the reaction SiH3CH3* → CH3* + SiH3* on Si-terminated Mo3Si(110) precovered with 17.7 F per nm² (1.35 nm² cell) was studied in rev-vdW-DF2 (remark: not checked against measurements; the surface itself rearranges; the layer rearranges into a higher form than its reference, and a lower one may exist), where its reaction energy for separately adsorbed reactants and products equals 2.98 eV.

the reaction Ni(CH2CHCH2)2* → Ni(CH2CHCH2)(CH2CHCH)* + H* on Ni/Si-terminated NiSi(111) precovered with 1.7 CH2CHCH2 per nm² (1.16 nm² cell) was studied in rev-vdW-DF2 (remark: this method missed its lab check on clean surfaces' barriers; the layer rearranges into a higher form than its reference, and a lower one may exist), where its activation barrier relative to the adsorbed reactant equals 0.76 eV and its E_TS relative to the gas-phase reactant equals -1.37 eV.